Calculated properties

r2SCAN meta-GGA gives RbInF4·2H2O in C2/c an effective electron mass along c* of 0.55 m_0, an effective electron mass in the a direction of 0.56 m_0 and an electron effective mass along the b axis of 0.61 m_0.
r2SCAN meta-GGA predicts that PdNb2O6 in C2/c, No. 15 has a m_e* (18° from a*) of 0.69 m_0, an electron mass 18° off the c-axis of 1.4 m_0 and an electron effective mass along the b axis of 7.2 m_0.
r2SCAN+rVV10 predicts that C10H7Br3N2O in P-1, No. 2 has an electron mass 11° off the [111] direction of 2.3 m_0, an electron mass 5° off the [01−1] direction of 9.1 m_0 and an effective electron mass at 26° to the a direction of 21 m_0.
r2SCAN+U gives NiCo(TeO3)2 in C2, No. 5 a m_e* (6° from a*) of 1.0 m_0, an electron effective mass along the b axis of 1.1 m_0 and an electron mass 6° off the c-axis of 1.1 m_0.